Calculated properties

With LDA, we obtain for GeO₂ (P6₃22) a hole effective mass (harmonic mean over directions) of 2.301 m_e.
With r²SCAN, we obtain for ScInN2 (P4/mmm) (-0.5% uniaxial strain along [110]) a V/N of 12.1 Å3/atom.
Calculations on YScTa₂O₈ (P2) (+0.8% (001) biaxial strain) with SevenNet-l3i5 (machine-learned potential) yield a V/N of 12.7 Å3/atom.
Calculations on BaPbNb₂O₆ (P4mm) with PBEsol yield an E_f of -2.54 eV atom⁻¹.